Calculated properties

| Crystal | Case | Theory | Remark | Arrhenius activation energy for desorption of the gaseous product at 250 °C [eV] | log10 of the first-order rate constant for desorption of the gaseous product in s⁻¹ at 250 °C |
|---|---|---|---|---|---|
| amorphous Si3N4 with 4.3 NH2 and 4.3 NH per nm² | reaction N-H* + MoOF4 → N-MoOF3* + HF, 1.16 nm² cell, gas at 10 Pa | transition-state theory on rev-vdW-DF2//r²SCAN+rVV10 | not checked against measurements; its edge-sharing tetrahedra may be unusually reactive; one patch of a glass that a learned potential made; the slab has a lower form; with estimated vibrations | 0.43 | 10.2 |